{"compound": "Ge(001)-(2×1):H", "system": "reaction GeH2(g) + H* → GeH3* (insertion in a surface bond) at a surface Ge atom, surface supercell of 2.56 nm²", "method": "r2SCAN+rVV10", "product-state bond length of the newly formed Ge–Ge bond [Å]": 2.41, "Ge-H bond length of the newly formed bond in the product [Å]": 1.53}